Simulation summary

Formula  Symmetry  System  Functional  Remark  Result
β-silicon nitride  P63/m, #176  Sb on the Si site (Sb_Si), charge -1, Sb relaxed off the site, like an interstitial beside a vacancy, no free-carrier scattering, 1e20 defects/cm³, averaged over directions  r2SCAN + T-matrix and Boltzmann transport  this method missed its lab check on dopants that give free carriers; the defect's scattering is probably a little low; this method makes the pure crystal's conductivity far too high  added thermal resistivity at 300 K 11 m K/kW
bare (0001) face of ruthenium  -  trichloro(cyclopentadienyl)hafnium adsorbed on a full inhibitor layer of acetylacetone (enol) (bound by Hacac → C5H7O2* + ½ H2; 2.5 per nm²), 1.57 nm² cell  optB88-vdW//r2SCAN+rVV10  not checked against measurements  molecular adsorption energy (negative if bound) -0.86 eV
+2 charge state of a peroxide created by self-trapping of holes in a-In-Ga-O (In-to-Ga ratio of 1 to 2)  -  on atoms within a few Å of an O site at the top of the valence band, originally bonded to Ga at 1.84 Å, Ga at 1.87 Å, Ga at 1.89 Å  DD-PBE0  a learned potential made the glass; not checked against measurements, and a related check on crystals missed; a single hole may be bound too weakly; one site in one model  effective correlation energy U -1.07 eV
amorphous Ga-Zn-O with Ga:Zn = 1:1  -  Ga atom (bonded to 4 O; 3.31 Å from the defect) at an O vacancy (charge +2; the missing O was bonded to 1 Ga and 3 Zn; nearest metals Zn at 2.0 Å, Zn at 2.3 Å, Zn at 2.5 Å, Ga at 3.2 Å and Ga at 3.2 Å)  LAK on r2SCAN geometries  such values missed their lab check; a learned potential made the glass; includes a lasting rearrangement of the glass  quadrupole coupling C_Q of ⁷¹Ga -28.0 MHz